DFT results

Crystal  Space group  Method  Result
monoclinic CoS  C2/m  r2SCAN+rVV10  electrons per atom (filled shells, Co 3d) 7.7; band centre from the Fermi level (filled shells, Co 3d) -2.53 eV; electrons per atom (filled shells, S 3p) 4.6; band centre from the Fermi level (filled shells, S 3p) -4.91 eV
monoclinic CNbTi₃  C2/m  r2SCAN meta-GGA  interband ε2 (3 eV) 16; interband ε2 (5 eV) 11